{"compound": "Mg₂SiGePAs₃", "space_group": "P1, #1", "method": "r2SCAN meta-GGA", "formation energy referenced to the C2 phases of Mg₂Si₂PAs₃ and Mg₂Ge₂PAs₃ [meV per atom]": -0.519}